compound  space group  case  theory  result
Ga2Al4N5As  Cm, #8  substitutional O impurity at the N site (O_{N}) (site 2 of 5), 1 in 10  PBEsol  density of states within about 0.4 eV of the Fermi level 0.101 states/eV per atom
TiVFeCo  F-43m, #216  substitutional Nb impurity at the Ti site (Nb_{Ti}), 1 in 8  PBEsol  density of states within about 0.4 eV of the Fermi level 1.103 states/eV per atom; spin polarisation near the Fermi level 37.47 %; net spin moment of the cell 14.75 μB; largest spin moment on one atom 1.075 μB
SrCa3Zn  Cm, #8  neutral native Sr interstitial (Sr_{i}), 30-atom cell  HSE03  density of states within about 0.4 eV of the Fermi level 0.933 states/eV per atom
Co2PtCu4Al3  P3m1, #156  neutral vacant Co site (Va_{Co}) (11-fold site), 30-atom cell  PBEsol  density of states within about 0.4 eV of the Fermi level 0.759 states/eV per atom; spin polarisation near the Fermi level -17.53 %; net spin moment of the cell 2.028 μB; largest spin moment on one atom 1.012 μB